{"formula": "orthorhombic Ga5P3Se3", "sg": "Pmm2, No. 25", "xc": "r2SCAN meta-GGA", "ΔEf [eV atom⁻¹]": -0.60}
{"formula": "CdTlP3O6", "sg": "R3", "xc": "SevenNet-0 (machine-learned potential)", "ΔEf [eV atom⁻¹]": -1.54}
{"formula": "LaAuAl", "sg": "Imm2", "xc": "LAK", "remark": "doubtful: it includes the strain energy of another functional's geometry", "ΔEf [eV atom⁻¹]": -0.81}
{"formula": "trigonal Ba2ZnH6", "sg": "P-3m1, No. 164", "xc": "TM", "ΔEf [eV atom⁻¹]": -0.45}
{"formula": "trigonal SrMgAg2Si2", "sg": "P-3m1, No. 164", "xc": "DFT (PBEsol)", "ΔEf [eV atom⁻¹]": -0.26}
{"formula": "Ga4Al2As5Sb", "sg": "P3m1", "xc": "DFT-LDA", "remark": "doubtful: it includes the strain energy of another functional's geometry", "ΔEf [eV atom⁻¹]": -0.28}
{"formula": "tetragonal LiMnBr4", "sg": "I-4, No. 82", "xc": "PET-OMat-S (machine-learned potential)", "ΔEf [eV atom⁻¹]": -1.08}
{"formula": "tetragonal SrMgPdSi2", "sg": "I-4m2, No. 119", "xc": "DFT (PBEsol)", "ΔEf [eV atom⁻¹]": -0.59}